## tetragonal Li2GaH5 (space group #141)
r2SCAN meta-GGA results
m* of holes parallel to the (001) plane: 1.4 m_0
m*h,∥c: 8.7 m_0

## monoclinic Sc3Zr2TaN6 (space group #12)
r2SCAN meta-GGA results
reflectance at 450 nm: 12 %
reflectance at 550 nm: 77 %
reflectance at 633 nm: 85 %
reflectance at 650 nm: 86 %